First-principles data

Task: estimate the r2SCAN-D4//ωB97X-D3(BJ) result for the gas-phase reaction MoO2Br2 + SiH(OSiH3)3 → Mo(OSi(OSiH3)3)(OH)Br2 (second reactant: a molecular model of a hydride; surface modeled: silica) (remark: not checked against measurements; the new group bends back onto the metal, which a surface may not allow).
Answer: heat of reaction ΔH at 298 K -93.3 kJ/mol